Calculated properties

crystal; space group; theory; remark; energy relative to the composition-weighted average of IrCuO₃ and IrCuS₃ in their C2/m forms [meV/atom]
Ir₂Cu₂S₃O₃; Cm; DFT-r2SCAN; doubtful: the cell and its end members may not have kept one structure; 86.31
Ir₂Cu₂SO₅; Cm; DFT (LDA); doubtful: it includes the strain energy of another functional's geometry; 61.75